crystal & space group & functional & formation enthalpy [eV/atom] \\
\hline
Ga$_{2}$Ni$_{3}$Zn & #164 & DFT-HSE06 & -0.40 \\